First-principles data

An In atom (bonded to 5 O; to 6 O without the defect; 2.63 Å from the defect) at interstitial H (charge -1; as H on metal; nearest metals Zn at 1.6 Å, In at 2.3 Å, In at 2.6 Å, Ga at 3.4 Å and In at 3.6 Å) in amorphous indium gallium zinc oxide with an atomic ratio of In:Ga:Zn = 2:2:1 was studied in DFT-r2SCAN (remark: such values missed their lab check, which had only other elements; a learned potential made the glass; usually not the lowest form at this charge), where its C_Q(¹¹⁵In) equals 222 MHz and its quadrupole asymmetry parameter η equals 0.88.
An In atom (bonded to 6 O; 2.60 Å from the defect) at interstitial H (charge +1; as a hydroxyl; nearest metals In at 2.6 Å, Zn at 2.7 Å, In at 2.7 Å, Ga at 2.7 Å and In at 2.8 Å) in amorphous indium gallium zinc oxide with an atomic ratio of In:Ga:Zn = 3:1:1 was studied in LAK on r2SCAN geometries (remark: such values missed their lab check, which had only other elements; a learned potential made the glass), where its C_Q(¹¹⁵In) equals 229 MHz.
An In atom (bonded to 5 O at 2.05 to 2.22 Å) in amorphous indium gallium zinc oxide with an atomic ratio of In:Ga:Zn = 2:1:3 (undefected host, quenched structure no. 2) was studied in HSE06 on r2SCAN geometries (remark: such values missed their lab check, which had only other elements; a learned potential made the glass), where its C_Q(¹¹⁵In) equals -327 MHz.
An In atom (bonded to 5 O; 3.38 Å from the defect) at interstitial H (charge +1; as a hydroxyl; nearest metals Zn at 2.4 Å, In at 2.5 Å, Ga at 2.5 Å, Ga at 2.5 Å and Zn at 2.6 Å) in amorphous indium gallium zinc oxide with an atomic ratio of In:Ga:Zn = 2:1:2 was studied in LAK on r2SCAN geometries (remark: such values missed their lab check, which had only other elements; a learned potential made the glass), where its C_Q(¹¹⁵In) equals -230 MHz.
An In atom (bonded to 5 O at 2.03 to 2.20 Å) (the lower in coupling of 2 such) in a-InGaZnO₄ cooled at a rate of 270 × 10¹² K/s (undefected host, quenched structure no. 3) was studied in HSE06 on r2SCAN geometries (remark: such values missed their lab check, which had only other elements; a learned potential made the glass), where its C_Q(¹¹⁵In) equals -228 MHz.
An In atom (bonded to 6 O at 2.10 to 2.30 Å) (the lower in coupling of 2 such) in am-In₂O₃ (undefected host, quenched structure no. 1) was studied in r2SCAN with semicore states (remark: such values missed their lab check, which had only other elements; a learned potential made the glass), where its C_Q(¹¹⁵In) equals -231 MHz.
Within HSE06 on r2SCAN geometries, an In atom (bonded to 5 O; 3.57 Å from the defect) at an O vacancy holding two H (charge +2; as one H on metal and a hydroxyl; the missing O was bonded to 2 In and 2 Ga; nearest metals Ga at 1.8 Å, Ga at 2.2 Å, In at 2.4 Å, In at 2.5 Å and Zn at 3.5 Å) in amorphous indium gallium zinc oxide with an atomic ratio of In:Ga:Zn = 4:2:3 (remark: such values missed their lab check, which had only other elements; a learned potential made the glass) is found to have a C_Q(¹¹⁵In) of -169 MHz.
Within r2SCAN with semicore states, an In atom (bonded to 5 O at 2.12 to 2.24 Å) in amorphous InZnO_x (In/Zn = 1/3) (undefected host, quenched structure no. 4) (remark: such values missed their lab check, which had only other elements; a learned potential made the glass; the sign means little, as η is near 1) is found to have a C_Q(¹¹⁵In) of 180 MHz.
Within DFT-r2SCAN, an In atom (bonded to 6 O; 3.73 Å from the defect) at an O vacancy holding one H (charge +1; as H on metal; the missing O was bonded to 4 In; nearest metals In at 2.2 Å, In at 2.2 Å, In at 2.3 Å, In at 2.3 Å and In at 3.4 Å) in amorphous indium gallium zinc oxide with an atomic ratio of In:Ga:Zn = 10:1:1 (remark: such values missed their lab check, which had only other elements; a learned potential made the glass) is found to have a C_Q(¹¹⁵In) of -220 MHz and a quadrupole asymmetry parameter η of 0.83.
Within r2SCAN with semicore states, an In atom (bonded to 6 O at 2.12 to 2.26 Å) in amorphous indium gallium zinc oxide with an atomic ratio of In:Ga:Zn = 3:1:2 (undefected host, quenched structure no. 2) (remark: such values missed their lab check, which had only other elements; a learned potential made the glass) is found to have a C_Q(¹¹⁵In) of 129 MHz.
Within HSE06 on r2SCAN geometries, an In atom (bonded to 5 O; 3.98 Å from the defect) at interstitial H (charge -1; as H on metal; nearest metals In at 1.9 Å, In at 1.9 Å, Zn at 2.8 Å, Zn at 2.9 Å and In at 3.1 Å) in amorphous In-Zn oxide (In:Zn = 5:1) (remark: such values missed their lab check, which had only other elements; a learned potential made the glass; usually not the lowest form at this charge; includes a lasting rearrangement of the glass) is found to have a C_Q(¹¹⁵In) of 198 MHz.
Within r2SCAN with semicore states, an In atom (bonded to 6 O at 2.13 to 2.24 Å) in amorphous indium gallium zinc oxide with an atomic ratio of In:Ga:Zn = 4:1:1 (undefected host, quenched structure no. 3) (remark: such values missed their lab check, which had only other elements; a learned potential made the glass; the sign means little, as η is near 1) is found to have a C_Q(¹¹⁵In) of 70 MHz.
Within r2SCAN with semicore states, an In atom (bonded to 5 O at 2.05 to 2.26 Å) (the lower in coupling of 2 such) in amorphous indium gallium zinc oxide with an atomic ratio of In:Ga:Zn = 2:1:1 (undefected host, quenched structure no. 3) (remark: such values missed their lab check, which had only other elements; a learned potential made the glass) is found to have a C_Q(¹¹⁵In) of 189 MHz.
An In atom (bonded to 5 O; 3.99 Å from the defect) at interstitial H (charge -1; as a hydroxyl; nearest metals In at 2.6 Å, Ga at 2.6 Å, In at 2.6 Å, Ga at 2.9 Å and Ga at 3.3 Å) in amorphous In-Ga-Zn oxide (In:Ga:Zn = 1:2:1) was studied in LAK on r2SCAN geometries (remark: such values missed their lab check, which had only other elements; a learned potential made the glass; metals trap two of the electrons, and in HSE06 such forms are almost never as stable as charge +1; includes a lasting rearrangement of the glass), where its C_Q(¹¹⁵In) equals -158 MHz.
An In atom (bonded to 5 O; 3.51 Å from the defect) at interstitial H (charge -1; as a hydroxyl; nearest metals In at 2.4 Å, In at 2.6 Å, In at 2.6 Å, Ga at 2.7 Å and In at 3.0 Å) in amorphous In-Ga-Zn oxide (In:Ga:Zn = 5:1:3) was studied in HSE06 on r2SCAN geometries (remark: such values missed their lab check, which had only other elements; a learned potential made the glass; the structure isn't a minimum in HSE06; it may ionize in a larger cell; metals trap two of the electrons, and in HSE06 such forms are almost never as stable as charge +1), where its C_Q(¹¹⁵In) equals -216 MHz.
Within LAK on r2SCAN geometries, an In atom (bonded to 5 O; 2.73 Å from the defect) at interstitial H (charge +1; as a hydroxyl; nearest metals Zn at 2.4 Å, In at 2.5 Å, Zn at 2.6 Å, In at 2.6 Å and In at 2.7 Å) in amorphous InZnO_x (In/Zn = 1/1) (remark: such values missed their lab check, which had only other elements; a learned potential made the glass) is found to have a C_Q(¹¹⁵In) of 177 MHz.